Q: What does DFT-r2SCAN give for NbFe3Ni12 in Im-3m?
A: The shear modulus of elasticity is 99 GPa and the Young modulus is 259 GPa.

Q: What does r²SCAN, for the best-conducting or the mean polarisation give for D03 Ta3W (remark: above a zero of ε1 at 1.97 eV that is too damped to count)?
A: The energy of the first plasmon for the polarisation of highest conductivity or averaged over polarisations is 23.31 eV.

Q: What does phonons alone in r²SCAN, at 300 K give for Cs2Te6Th3 in #12?
A: The r2SCAN electron mean free path at room temperature is 1.1 nm.

Task: estimate the DFT-r2SCAN result for CrO6Y3 in #148 (temperature: 300, grain: 20).
Answer: 4-phonon to total scattering rate ratio for heat-carrying modes (phonon BTE, r2SCAN, 300 K) 1.9 % and κ-weighted median phonon MFP (r2SCAN, BTE, 300 K) 125.9 nm

Q: What does r²SCAN+rVV10 give for Br8LiMn3 in #166?
A: The heat of formation is -1.21 eV/atom.

Task: estimate the r²SCAN+U result for Fe3Li4NiO16P4 in #6.
Answer: mass density 3.67 g/cc and formation energy with respect to competing phases 1 meV per atom

Q: What does DFT-r2SCAN give for Ni4ZnZr in #216?
A: The heat of formation is -0.40 eV/atom.

Task: estimate the DFT-r2SCAN result for the (0001) surface of KPZn in #194 (remark: may be polar).
Answer: specific surface energy 0.93 J m⁻²

Q: What does HSE06+D3 give for GeIn2S in #122?
A: The total magnetic moment per atom is 0.00 μB per atom.

Task: estimate the r²SCAN+U result for the (110) surface of BeGeN2 in #33.
Answer: specific surface energy 2.10 J m⁻²

Task: estimate the the Bethe-Salpeter equation for an X-ray absorption spectrum (on r²SCAN's bands) result for PrSmS3 in R-3.
Answer: Bethe–Salpeter S 1s photoabsorption cross section at the lowest-energy peak 0.22 Mb

Q: What does r²SCAN+rVV10 give for AsInSeZn in #160?
A: The mass density is 5.44 g/cc, the formation energy with respect to competing phases is 49 meV per atom and the cohesive energy is 3.06 eV/atom.